crystal; symmetry; functional; cell volume per atom [Å³ per atom]
tetragonal Sr4YBiSe4; I4/m; r²SCANh; 31.1
LaCu16Zn8Ge7S31Cl; Cm; B3LYP; 20.3
VO2F; Cc; r²SCAN+rVV10; 11.6
tetragonal RbBa2Ni5Ge5; P4/nmm; r²SCAN+rVV10; 22.5
tetragonal K2Pt; I4/mcm; r2SCAN; 31.8
monoclinic Zr7TiNi8BAs7; Cm; r2SCAN; 14.8
orthorhombic NbVO5; Pnma; r2SCAN; 16.5
NaBiSiO5; C2/c; r2SCAN; 12.8